Calculated properties

compound, symmetry, case, measured, functional, result
CuFeO6Y2, P21/c, "(1 1 -3) face, outermost layer O, subsurface 3 O, from the bulk band edges", -, HSE06, valence band maximum below the vacuum level 6.57 eV
bixbyite In2O3, Ia-3, N on O's site next to Zn on In's site, -, r²SCAN, metastable (1+/0) level relative to the valence band maximum 1.67 eV; metastable acceptor ionization energy (0/1-) 1.14 eV
Ba2FeN2Ni2, Cmce, "(1 1 0) face, outermost layer half a plane of Fe, subsurface N", -, r²SCAN, average surface stress (f_xx + f_yy)/2 (positive in tension) 0.4 N/m
ZnMoO4, P2/c, -, ZnMoO4 (P-1): formation enthalpy -1139.7 kJ/mol, r²SCAN, formation energy -1.98 eV per atom